Calculated properties

Formula, Symmetry, System, Functional, Remark, Result, experiment
HfZrS3Se, #8, "nanosheet, 2 layers thick", HSE06@PBE, -, computed band-gap energy 1.63 eV, -
orthorhombic platinum monogermanide, -, "(010) surface, film 3.7 angstroms in thickness", PET-OMat-S (machine-learned potential), -, surface energy σ 0.61 J/m2, -
Nb2TiC3, #164, -, PBE, -, a 3.139 angstrom; cell length c 7.669 angstrom, -
Cu2Al3, #164, "point defect Pt_Cu, on 1 of 12 sublattice sites", rVV10, -, DOS near EF (about ±0.4 eV) 0.269 states/eV per atom, -
cubic Laves phase LuAl2, #227, "point defect Ca_Lu, on 1 of 8 sublattice sites", PBEsol, -, DOS near EF (about ±0.4 eV) 0.495 states/eV per atom, -
AgCrS2, R3m, "(11-20) surface, 3.5 Å film", PBE, -, vacuum work function 4.84 eV, -
HfTiSSe3, #6, "nanosheet, 1 monolayer", PBE+D3(BJ), doubtful, DOS near EF (about ±0.2 eV) 0.150 states/eV per atom, -
diiron silicide (Fe2Si), #139, "(001) surface, film 8.8 angstroms in thickness", r²SCAN, doubtful, vacuum work function 4.54 eV, -
ScNbB4, Pmmm, "S substituting for B (site 2 of 2), 1 in 16", PET-OMat-S (machine-learned potential), -, substitution energy 3.13 eV, -
MnP-type nickel monosilicide, #62, "(100) surface, film 7.8 angstroms in thickness", LDA, -, DOS near EF (about ±0.2 eV) 0.555 states/eV per atom, -
In3GaTe4, #97, -, PBEsol, -, formation energy -0.21 eV/atom, -
InTe, Fm-3m, "(110) surface, 15.6 Å film", PBE, -, mean nearest-neighbour distance 3.077 angstrom; separation of the film's two opposite outermost atomic planes 13.33 angstrom; shortest interatomic contact 3.018 angstrom, -
HfSnS2Se2, #6, "nanosheet, 2 layers thick", PBE+D3(BJ), -, cleavage energy 0.37 J/m2, -
rhombohedral double perovskite Ba2BiTaO6, -, "point defect Hf_Bi, on 1 of 4 sublattice sites", PBE, doubtful, total magnetization of the cell 1 μ_B; highest spin moment of any atom 0.168 μ_B, -
Ga4Al2N3P3, #156, "point defect P_N (q = 0) (site 1 of 3), relative to the pure elements, supercell of 36 atoms", PET-OMat-S+D3(BJ) (machine-learned potential), -, defect formation enthalpy ΔHf 0.47 eV, -
molybdenum(VI) oxide-II, #11, "point defect Ta_Mo, on 1 of 8 sublattice sites", rev-vdW-DF2, -, substitution energy -0.64 eV, -
β-germanium(IV) nitride, -, "(0001) surface, film 7.8 angstroms in thickness", PBEsol+D3(BJ), -, electron affinity 5.20 eV, -
germanium diselenide (GeSe2), #205, "(110) surface, film 9.6 angstroms in thickness", LDA, -, ionisation energy 4.75 eV, -
AlGa3N4, #8, -, PET-OMat-S (machine-learned potential), -, formation energy -0.75 eV/atom, -
wurtzite magnesia, #186, "point defect H_i (q = 0), 36-atom host supercell, Mg-rich regime", LDA, doubtful: it includes the strain energy of another functional's geometry, defect formation enthalpy ΔHf 2.27 eV, -
Na3AgS2, Ibam, "neutral S-on-Ag antisite, 24-atom cell", HSE06, -, computed widest gap in the density of states around EF 2.005 eV; computed ε(lowest unoccupied) − ε(highest occupied) 1.014 eV; total magnetization of the cell 1 μ_B; highest spin moment of any atom 0.311 μ_B, -
YRu2Si2, #139, "point defect Va_Ru (q = 0), supercell size: 25 atoms", PBEsol, -, DOS near EF (about ±0.4 eV) 0.556 states/eV per atom, -
NaHg, Cmcm, "(001) surface, 5.3 Å film", PBEsol+D3(BJ), -, DOS near EF (about ±0.2 eV) 0.384 states/eV per atom, -
Mn3Ge, #221, "(111) surface, film 10.4 angstroms in thickness", revPBE, -, net magnetic moment μ 1.39 μ_B/atom, -
Sn2GeSi, #156, -, TPSS, -, DOS near EF (about ±0.4 eV) 0.141 states/eV per atom, -
InGa4As5, #82, -, GFN1-xTB (tight binding), -, c44 34.00 GPa; ν_VRH 0.304; empirical Vickers hardness estimate 4.072 GPa, -
InGaAlBP4, #8, -, PBEsol, -, "calculated density 3.785 g/cm³; mean nearest-neighbour distance 2.186 angstrom; a 12.50 angstrom; cell length b 3.732 angstrom; cell length c 6.595 angstrom; ∠(a, c) of the conventional cell 99.22 deg", -
Ca2P, #166, "(10-11) surface, film 3.5 angstroms in thickness", r²SCAN, -, computed band-gap energy 0.00 eV, -
α-bismuth, -, "(0001) surface, film 15.5 angstroms in thickness", r2SCAN+rVV10, -, surface energy σ 0.31 J/m2, "Bi (phase not stated): mean surface energy 0.55 J/m² (523 K, approximate value)"
GaAlP2, #156, -, PET-MAD-S 1.6 (machine-learned potential), -, volume 20.4 Å³ per atom, -
delafossite copper indium oxide, #166, "(11-20) surface, film 9.9 angstroms in thickness", r2SCANh, -, computed lowest direct bandgap 1.221 eV, -
PtNiGeSi, #11, "(010) surface, film 3.6 angstroms in thickness", PBE, -, surface energy σ 1.08 J/m2, -